Computed values

Cs$_2$AgPbBr$_2$Cl$_4$ (space group #139) by r2SCAN+rVV10 -> density 4.63 g/cm³, energy above competing phases 14 meV/atom, cohesive energy 3.11 eV/atom, states at Fermi level 0.13 per eV per atom
HgVO$_3$ (space group #14) by r2SCAN+rVV10 -> density 7.08 g/cm³, energy above competing phases -22 meV/atom, cohesive energy 4.76 eV/atom
L12 triiron aluminide (space group #221) by r²SCAN -> density 6.68 g/cm³, cohesive energy 4.57 eV/atom, states at Fermi level 0.38 per eV per atom; vs measured: Fe3Al (Fm-3m): density = 6.7 g/cm³
BaInSn$_4$ (space group #191) by r²SCAN -> density 6.59 g/cm³, energy above competing phases 73 meV/atom, cohesive energy 3.21 eV/atom, states at Fermi level 0.44 per eV per atom
ScNiP (space group #216) by r2SCAN+rVV10 -> density 5.00 g/cm³, energy above competing phases 149 meV/atom, cohesive energy 5.37 eV/atom
SrIrIn$_5$ (space group #123) by r²SCAN -> density 8.28 g/cm³, energy above competing phases 28 meV/atom, cohesive energy 3.39 eV/atom, states at Fermi level 0.30 per eV per atom
CuInSi2As4 (space group I-42m) by r²SCAN -> density 4.97 g/cm³, cohesive energy 3.51 eV/atom, states at Fermi level 0.019 per eV per atom
PbScInS$_4$ (space group #62) by r2SCAN+rVV10 -> density 5.41 g/cm³, energy above competing phases -3 meV/atom, cohesive energy 4.46 eV/atom
ordered Ta$_{0.5}$Nb$_{0.5}$S$_3$ (space group #6) by r²SCAN -> density 5.06 g/cm³, energy above competing phases 60 meV/atom, cohesive energy 4.90 eV/atom, states at Fermi level 0.29 per eV per atom
gallium monophosphide (GaP) by r2SCAN+rVV10 -> density 4.16 g/cm³, energy above competing phases -438 meV/atom, cohesive energy 3.80 eV/atom; vs measured: density = 4.1 g/cm³ (zinc blende, direct measurement), cohesive energy = 711 kJ/mol, or 3.68 eV per atom
Rb$_2$O$_2$·2H$_2$O (space group #71) by r2SCAN+rVV10 -> density 3.31 g/cm³, energy above competing phases 81 meV/atom, cohesive energy 3.42 eV/atom
CaZr$_3$As$_4$ (space group #221) by r²SCAN -> density 6.00 g/cm³, energy above competing phases 74 meV/atom, cohesive energy 5.12 eV/atom, states at Fermi level 0.38 per eV per atom